Computed values

formula, system, functional, remark, result
aqueous cleavage of the Ti-N bond of Ti(OH)3-NHTi(OH)3 (a cluster model of the oxidised surface of a nitride of Ti) by NH2OH (by its O), "3 further explicit waters, etchant at 1 mol/L, a path on which the metal first binds the new group", B3LYP-D4/C-PCM, "this method missed its lab check; rough, as its top isn't a saddle; the metal has fewer neighbors than in many solids, so may react far more easily than its film; the metal may hold too few waters; ωB97M-V's barriers on metals are below measured ones; forms with a further bridge, which can be much lower, were left out", increase in Gibbs energy at 25 °C across the pair of points setting the barrier in ωB97M-V 36.6 kJ mol⁻¹
low-density amorphous InGaZnO4 (5.53 g/cm³), "O atom (bonded to 1 Ga and 3 Zn; 3.13 Å from the defect) at interstitial H (charge -1; as a hydroxyl; nearest metals Ga at 2.2 Å, Zn at 2.4 Å, In at 2.7 Å, Ga at 2.8 Å and Zn at 2.9 Å)", r²SCAN, "not checked against measurements; a learned potential made the glass; metals trap two of the electrons, and in HSE06 such forms are almost never as stable as charge +1; includes a lasting rearrangement of the glass; without the cell's charged background, about 0.2 eV higher per unit of positive charge; with the core hole its sign may differ", "initial-state contribution to the O 1s binding energy shift from the average over O atoms in the defect-free film -0.51 eV; O 1s BE shift (initial state only, same atom, defective minus pristine) -0.04 eV"
one Hf atom on free-standing graphene with a four-atom hole (one C and its three neighbours), -, rev-vdW-DF2 on r2SCAN+rVV10 geometries, not checked against measurements; leaving the opening costs more, through-plane migration barrier across the sheet from the landing site 0.18 eV
"surface reaction Al(C2H5)2Br_ads → Al(C2H5)2_ads + Br_ads on Al3Sc(111), Al/Sc termination", -, r2SCAN+rVV10//rev-vdW-DF2, the same calculation in rev-vdW-DF2 missed its lab check; an earlier saddle may be higher; no saddle was found on the path; the top lies below the separated reactants or products, "barrier along the proposed path, relative to the adsorbed reactant -0.06 eV; barrier along the proposed path, relative to the gas-phase reactant -1.84 eV"
pristine TiN(100), "F atom (bonded to C) of intact adsorbed CF3COOH, coverage 0.86 per nm²", r2SCAN on r2SCAN+rVV10 geometries, "at best metastable, as a reacted form is lower; the hole is probably overscreened in this small cell", "Bader charge of F with the core hole (hole charge included) 0.00 e; screening electrons gained by the adsorbate with the core hole (Bader count, which overstates charge transfer) 0.57"
Al2O3/Ge(001), O atom (bonded to 3 Al at 1.76 to 1.89 Å; 4.9 Å into the amorphous Al2O3 from the interface) in a stack, r2SCAN ΔSCF on HSE06 geometries, atoms' shifts narrowly missed their lab check; one small model of the interface, O 1s binding energy shift relative to the average inside the amorphous Al2O3 0.11 eV
BC* dissociation into B* and C* on the Al-terminated RuAl(100) surface, -, rev-vdW-DF2, -, "d_TS(B-C), breaking bond 2.18 angstrom; absolute value of the transition-state imaginary frequency, frozen slab 310 cm⁻¹; net Bader charge on the adsorbate in the activated complex -3.27 e; ZPE correction to the forward barrier -0.06 eV"
single fluorine adatom on the bare NiSi(010) surface indexed in the Pnma setting with b as the smallest lattice parameter, -, transition-state theory on RPBE with r2SCAN+rVV10's prefactor, "the same calculation in r2SCAN+rVV10 missed its lab check on barriers; probably depends on the cell's size; the thin slab distorts; the surface is metastable, as it has a lower form", "k_hop,2 per path, second-easiest direction (T = 25 °C) 9.1e-22 s⁻¹; k_hop,2 per path, second-easiest direction (T = 100 °C) 5.8e-15 s⁻¹; k_hop,2 per path, second-easiest direction (T = 250 °C) 3.4e-07 s⁻¹; k_hop,2 per path, second-easiest direction (T = 400 °C) 0.0070 s⁻¹"